| crystal | system | method | remark | harmonic wavenumber of the band's lowest mode [cm-1] | harmonic wavenumber of the band's highest mode [cm-1] |
|---|---|---|---|---|---|
| Ir(111), with a quarter layer of O in fcc hollows (2×2) | band of the C-H stretch of CH bonded to two C and Ru (the higher in wavenumber of 2 such; 8 modes per cell) at the reacting site after the step RuCp2 → C10H9Ru* + H* (RuCp2 dissociates at a C-H bond of a ring), 1.0 nm² cell | r2SCAN+rVV10 | such values missed their lab check in r2SCAN+rVV10; the product may have lower forms | 3197 | 3244 |
| hexagonal-phase La2O3(0001), bare | band of the antisymmetric Mo-O stretch of O bonded to La and Mo (2 modes per cell) at the reacting site after the step MoO2Cl2 → MoO2Cl* + Cl*, supercell cross-section 1.2 nm² | r2SCAN+rVV10 | such values missed their lab check in r2SCAN+rVV10; the product may have lower forms | 834 | 842 |
| α-cristobalite SiO2(101) surface with 4.9 single silanol groups per nm² | band of the rock of CH3 bonded to N (the 2nd highest in wavenumber of 3 such; 3 modes per cell) at the reacting site after the step Ge-O-H* + Hf(NMe2)4 → Ge-O-Hf(NMe2)3* + HNMe2 (earlier: GeCl4 binds at O-H and loses Cl as HCl, then H2O replaces the grafted group's Cl with OH, releasing HCl (three times)), supercell cross-section 1.6 nm² | r2SCAN+rVV10 | such values missed their lab check in r2SCAN+rVV10; the product may have lower forms | 1148 | 1157 |
| hydroxylated monoclinic ZrO2(001), with 7.5 bridging OH per nm² | band of the bend of OH bonded to two Zr (the 2nd highest in wavenumber of 4 such; 3 modes per cell) at the reacting site after the step O-H* + HfCl4 → O-HfCl3* + HCl, 1.1 nm² cell | r2SCAN+rVV10 | such values missed their lab check in r2SCAN+rVV10; the product may have lower forms | 727 | 759 |